{"compound": "clean Ru(0001)", "system": "tricarbonyl(trimethylenemethane)ruthenium adsorbed on a full inhibitor layer of trimethylamine (bound by NMe3 → C3H8N* + ½ H2; 3.2 per nm²), less one molecule per cell,, 1.57 nm² supercell, gas pressure 10 Pa", "method": "transition-state theory on rev-vdW-DF2//r2SCAN+rVV10", "remark": "not checked against measurements; it binds more strongly between the inhibitors; with estimated vibrations", "log10 of the equilibrium fractional coverage of the molecular (non-dissociated) precursor state at 250 °C, ignoring its reactions": -8.1}
{"compound": "amorphous SiO2 surface with an OH density of 4.1 nm⁻²", "system": "tricarbonyl(trimethylenemethane)ruthenium adsorbed on a full inhibitor layer of 2,2,6,6-tetramethyl-3,5-heptanedione (enol) (bound by Hthd + OH* → C11H19O2* + H2O; 1.4 per nm²), less one molecule per cell,, 1.45 nm² supercell, gas pressure 10 Pa", "method": "transition-state theory on rev-vdW-DF2//r2SCAN+rVV10", "remark": "not checked against measurements; one patch of a glass that a learned potential made; the slab has a lower form; with estimated vibrations", "log10 of the equilibrium fractional coverage of the molecular (non-dissociated) precursor state at 250 °C, ignoring its reactions": -7.8}
{"compound": "(2×1) oxygen-covered W(110) surface (½ ML in threefold sites)", "system": "tetrakis(ethylmethylamido)hafnium adsorbed, 1.13 nm² supercell, gas pressure 10 Pa", "method": "transition-state theory on rev-vdW-DF2//r2SCAN+rVV10", "remark": "not checked against measurements; crowded by its periodic images", "log10 of the equilibrium fractional coverage of the molecular (non-dissociated) precursor state at 250 °C, ignoring its reactions": -0.7}
{"compound": "non-crystalline Si3N4 with 4.3 surface NH2 and 4.3 surface NH per square nanometer", "system": "tetrakis(ethylmethylamido)hafnium adsorbed on a full inhibitor layer of acetylacetone (enol) (bound by Hacac + NH2* → C5H7O2* + NH3; 3.4 per nm²), 1.16 nm² supercell, gas pressure 10 Pa", "method": "transition-state theory on ωB97M-V//r2SCAN+rVV10", "remark": "not checked against measurements; one patch of a glass that a learned potential made; the slab has a lower form; with estimated vibrations", "log10 of the equilibrium fractional coverage of the molecular (non-dissociated) precursor state at 250 °C, ignoring its reactions": -8.9}